Cr4GaGeC2 [P-6m2]
functional: DFT (r2SCAN)
⟨V<sub>Bader</sub>⟩(Cr): 9.5 Å3
⟨V<sub>Bader</sub>⟩(Ga): 17.9 Å3
⟨V<sub>Bader</sub>⟩(Ge): 18.5 Å3
⟨V<sub>Bader</sub>⟩(C): 10.2 Å3

MgPdAgGa [F-43m]
functional: DFT (r2SCAN)
abs. cross section per particle volume (small sphere in water, 400–700 nm): 31 μm²/μm³
abs. cross section per particle volume (small sphere in water, 700–1350 nm): 1.0 μm²/μm³

W<sub>3</sub>CoB<sub>3</sub> [Cmcm]
functional: DFT (r2SCAN)
spectral reflectance R(λ) at 450 nm: 53 %
spectral reflectance R(λ) at 550 nm: 57 %
spectral reflectance R(λ) at 633 nm: 58 %
spectral reflectance R(λ) at 650 nm: 58 %

CaMg<sub>3</sub>Si<sub>3</sub>O<sub>10</sub> [P-1]
functional: DFT (r2SCAN)
average Bader charge of Ca: 1.64 e
average Bader charge of Mg: 1.76 e
average Bader charge of Si: 3.31 e
average Bader charge of O: -1.69 e

LaZrSb<sub>3</sub> [Pbcm]
functional: r²SCAN+rVV10
electronic density of states at the Fermi level N(E<sub>F</sub>): 0.42 per eV per atom

MnFe<sub>3</sub>As<sub>4</sub> [Pm]
functional: DFT (r2SCAN)
incompressibility: 76 GPa

Zn<sub>4</sub>Ta<sub>2</sub>O<sub>9</sub> [Pbcn]
functional: DFT (r2SCAN)
atomic volume: 11.0 Å³ per atom

Eu5Re2O12 [C2/m]
functional: DFT (r2SCAN)
E<sub>f</sub>: -2.77 eV per atom

ZrMnB4 [Pbam]
functional: DFT (r2SCAN)
⟨V<sub>Bader</sub>⟩(Zr): 11.6 Å3
⟨V<sub>Bader</sub>⟩(Mn): 9.0 Å3
⟨V<sub>Bader</sub>⟩(B): 8.3 Å3

Cs2CuVSe4 [Fddd]
functional: r²SCAN+rVV10 shifted to the HSE06 gap
long-wavelength limit of the optical refractive index n<sub>∞</sub>: 2.33
high-frequency relative permittivity: 5.44
589 nm refractive index: 2.68
optical birefringence (λ → ∞): 0.258
optical birefringence at 589 nm: 0.418
threshold energy for direct absorption of 1 per micrometer: 2.35 eV

CsRbAgCl<sub>3</sub> [P2<sub>1</sub>/m]
functional: r²SCAN+rVV10
calculated bandgap energy: 3.23 eV

Y<sub>5</sub>Zn<sub>2</sub>Sb [I4/mcm], 121Sb Mössbauer spectrum
functional: DFT (r2SCAN)
isomer shift at Sb nuclei (InSb standard): 1.73 mm/s
e²qQ for Sb: 2.75 mm/s
main component V<sub>zz</sub> of the EFG tensor at Sb: -6.28 ×10²¹ V/m²
(V<sub>xx</sub> − V<sub>yy</sub>)/V<sub>zz</sub> at the Sb site: 0.00